| compound | space group | system | method | volume [Å³/atom] |
|---|---|---|---|---|
| Fe3 Ge2 Sn1 | No. 191 | -0.5% [11-20] uniaxial strain | r²SCAN | 15.7 |
| Be1 Cd3 Te5 Zn1 | No. 160 | - | r²SCAN | 31.3 |